First-principles data

formula, system, method, remark, q for all EF within the Si band gap [e]
interface model 2 of SiO2 on Si(001), "Si dangling bond (backed by three Si, a model of the Pb1 centre) with added H near the interface, z = 1.1 Å into Si, with z = 0 at interface 2", r²SCAN, one site in one model; shallow levels aren't counted; a lower structure may be missing, 0.00
regular Hf atom (as a self-trapping site) near the interface of HfO2/SiO2 on Si(110), "1.8 Å inside the amorphous HfO2 layer from interface 3 (second SiO2/HfO2 boundary), 5 O neighbours bonded", HSE06, one site in one model; shallow levels aren't counted, 0.00
interstitial K near the Si4O5N2/Si(001) interface, "0.3 Å into the Si from interface 2, bonded to 1 H + 2 N + 6 O at charge +1, bonded to 1 H + 2 N + 2 O + 2 Si at charge -1", TASK, one site in one model; shallow levels aren't counted; its depth differs with its charge, 1